First-principles data

Within MS2, NaInCl<sub>4</sub> [I-4] is found to have a theoretical band gap of 4.26 eV. MoVTe<sub>4</sub> [P-6m2] (-3% [1-100] uniaxial strain) was studied in B3LYP (remark: doubtful), where its theoretical band gap equals 1.04 eV.